Calculations on InP (space group F-43m) doped with 7.3×10²⁰ cm⁻³ C occupying 3.7% of the P sublattice (periodic array of neutral dopants, at the undoped r2SCAN+rVV10 lattice, no spin-orbit coupling) with LAK on r2SCAN geometries (remark: not checked against measurements) yield a Fermi level below the valence band edge (undoped host with as many holes in rigid bands) of 0.185 eV and a density of states at the Fermi level (undoped host with as many holes in rigid bands) of 6e+21 per eV per cm³.